First-principles data

crystal	space group	case	method	remark	result
F-terminated amorphous HfO2 (6.7 F nm⁻²)	-	F atom (in ClF; bonded to Cl, and to Hf of the surface) of reacted ClF3 (split into ClF2 (on Hf) and F (on Hf)), at a coverage of 0.84/nm²	r2SCAN ΔSCF on r2SCAN+rVV10 geometries	not checked against measurements; one small patch, and a learned potential made the glass; the surface is metastable, as it has a lower form; other products may be lower	initial-state part of the F 1s shift (relative to F bonded to Cl in gaseous ClF3, a mean over 3 such atoms) -0.42 eV
SiH2I2* → SiH2I* + I* over Si-terminated tetragonal WSi2(112) in the presence of 9.6 CO per nm²	-	supercell area of 1.24 nm²	rev-vdW-DF2	not checked against measurements; the surface itself rearranges; the layer rearranges into a lower form than its reference; an adsorbed state may be short-lived; the layer has a lower arrangement that the search missed; the search may have missed a lower arrangement of the layer; may include a further rebuilding of the surface; the layer is metastable	reaction energy (each species adsorbed separately) -1.57 eV
silicon (100) surface, initially bare with p(2×2) buckled dimers, with 8.5 × 10¹⁴ I atoms/cm² adsorbed	-	reaction 1/2 I2(g) → I(surface), 1.18 nm² supercell	(RPA+rSE)@PBEsol//r2SCAN+rVV10	r2SCAN+rVV10 missed its lab check on metals; a rebuilt layer, which a real surface needn't reach	mean reaction energy (from zero up to this coverage) -1.43 eV
reaction ScCp3(g) + 3/2 [AlCl3]2(g) + 6 H2(g) → Al3Sc(s) + 3 CpH(g) + 9 HCl(g)	-	-	optB88-vdW//rev-vdW-DF2	this method missed its lab check, putting depositions too far uphill	electronic reaction energy 13.27 eV; reaction free energy with each gas at 1 bar (200 °C) 10.56 eV; reaction free energy with each gas at 1 bar (300 °C) 9.97 eV; reaction free energy with each gas at 1 bar (400 °C) 9.41 eV
diamond(001) (2×1), H-covered apart from the site	-	reaction SiH3* → SiH2* + H* (decomposition of an adsorbed fragment; the group's H moves to a surface C atom that is bonded to its site) at the two atoms of one dimer (C-SiH3 and bare C), 1.01 nm² supercell	transition-state theory on RPBE//r2SCAN+rVV10	r2SCAN+rVV10 missed its lab check on barriers	log10 of the rate constant of crossing the barrier in s⁻¹ (700 °C) 8.7; log10 of the rate constant of crossing the barrier in s⁻¹ (900 °C) 9.4; log10 of the rate constant of crossing the barrier in s⁻¹ (1100 °C) 9.9
HfZrO4	Pc	C on O's site next to N on O's site, polar orthorhombic phase, Hf and Zr in alternate (001) planes, charge +3, at a 4-fold site of O and a 3-fold site of O, C1 symmetry, atom: the defect's C, with 1 N, 1 O, 2 Hf and 1 Zr as neighbours	DFT (r2SCAN)	the structure may be metastable in r2SCAN	single-atom (Einstein) wavenumber (stiffest axis, with all other atoms held) 1092 cm-1; single-atom (Einstein) wavenumber (middle axis, with all other atoms held) 896 cm-1; single-atom (Einstein) wavenumber (softest axis, with all other atoms held) 444 cm-1
an extra Ti atom in hydrogenated amorphous silicon carbonitride (SiCN:H) with 39% H	-	charge +1, mean over cells	PBEsol on r2SCAN geometries	not checked against measurements; the glass is a bond-switching model; an electronic state is unsure; a lower path may be missing; a saddle is unconfirmed	barrier to migrate 10 Å from its lowest site 3.26 eV
monoclinic ZrO2	P21/c	Zn replacing Zr (Zn_Zr), N↑ − N↓ equivalent to 1 μB at q = -1 and 0 μB at q = -2	DFT (r2SCAN)	one charge is never the lowest (negative U); such values missed their lab check	effective phonon energy (charge -1, along the -1/-2 configuration coordinate) 28 meV; relaxation energy (charge -2, from the geometry of charge -1) 1.10 eV; Huang Rhys factor (charge -2, from the geometry of charge -1) 26; effective phonon energy (charge -2, along the -1/-2 configuration coordinate) 36 meV; emission width at 0 K (electron capture at charge -1) 0.59 eV
amorphous SiO2 with a surface OH density of 4.1 nm⁻²	-	band of the torsion of OH bonded to Si (mixed with the motion of the slab's own bonds; skeletal bend at Si bonded to four O; one mode per cell) at the reacting site before the step O-H* + (O)2Hf(C5H5)(NMe2)* → (O)3Hf(C5H5)* + HNMe2 (earlier: HfCp(NMe2)3 binds at O-H and loses NMe2 as HNMe2, then the grafted group loses NMe2 as HNMe2 to another O-H), 1.5 nm² surface cell	DFT-PBEsol	not checked against measurements; one small patch, and a learned potential made the glass; less sure, as it couples to atoms that were held; rough, from few k-points	infrared intensity (per cell, summed over both in-plane directions) 180 km/mol
amorphous indium gallium zinc oxide with an atomic ratio of In:Ga:Zn = 2:1:3	-	O atom (bonded to 3 In and 1 Zn; 2.85 Å from the defect) at an O vacancy holding one H (charge +1; as H on metal; the missing O was bonded to 2 In and 2 Zn; nearest metals Zn at 1.8 Å, In at 2.0 Å, In at 2.5 Å, Zn at 2.7 Å and In at 3.5 Å)	LAK on r2SCAN geometries	such values missed their lab check; a learned potential made the glass	quadrupole coupling C_Q of ¹⁷O 1.71 MHz
gas-phase ligand exchange Ti(CH3)Cl3 + Al(N(CH3)2)3 → Ti(N(CH3)2)Cl3 + Al(N(CH3)2)2(CH3)	-	-	PBE0-D3(BJ)//ωB97X-D3(BJ)	not checked against measurements	activation enthalpy at 298 K (from separated reactants, singlet path) -18.4 kJ/mol
rocksalt MgO	-	B-Ga pair (B_Mg–Ga_Mg), charge 0, atom: Ga with 4 O at 1.87 to 2.42 Å and 1 B at 1.91 Å, part of the defect	r2SCAN ΔSCF	such values missed their lab check, which had only other elements	core-level Ga 2p binding-energy shift (relative to Ga on Mg's site at charge +1) -0.96 eV; initial-state part of the Ga 2p shift (relative to Ga on Mg's site at charge +1) -0.51 eV; final-state (screening) part of the Ga 2p shift (relative to Ga on Mg's site at charge +1) -0.45 eV
ZrN	Fm-3m	vacancy-mediated migration of Be, on the N sublattice, in a pair with one N vacancy	DFT (r2SCAN)	-	Bader charge of Be (in the lowest state) -1.13 e; magnetic moment of Be (in the lowest state) 0 μB; relaxation volume (in the lowest state) 7.2 Å³; shortest Be-Zr distance (in the lowest state) 2.31 Å
initially adsorbate-free Al(111) slab with O added at an areal density of 1.2 nm⁻²	-	recoil ejection of AlO from the surface, kick along the outward normal to the group AlO as a whole with ligands that it shared with its neighbours, which has 9 Al-Al and 2 O-Al bonds to the surface and whose Al lies 0.76 Å below the highest atom, 0.83 nm² cell at 0 K	DFT (r2SCAN)	this method missed its lab check on differences between elements' cohesive energies	frozen-atom removal energy (to take neutral AlO far away with every atom frozen) 6.69 eV
amorphous indium gallium zinc oxide with an atomic ratio of In:Ga:Zn = 10:1:1	-	In atom (bonded to 6 O; 2.84 Å from the defect) at interstitial H (charge +1; as a hydroxyl; nearest metals In at 2.4 Å, In at 2.6 Å, In at 2.7 Å, In at 2.8 Å and In at 3.1 Å)	LAK on r2SCAN geometries	such values missed their lab check, which had only other elements; a learned potential made the glass	quadrupole coupling C_Q of ¹¹⁵In 164 MHz
surface reaction N2H4(ads) → 2 NH2(ads) on Ir(211) with 1.6 preadsorbed acetylacetonate ligands per nm²	-	1.82 nm² cell, acac: acetylacetonate	rev-vdW-DF2	the layer has a lower arrangement that the search missed; the layer rearranges into a higher form than its reference, and a lower one may exist; the search may have missed a lower arrangement of the layer	N-N distance in the transition state (breaking bond) 1.88 Å; magnitude of the transition state's imaginary frequency (rigid slab) 372 cm-1; net Bader charge on the adsorbate in the transition state 0.07 e; zero-point correction to the forward barrier -0.11 eV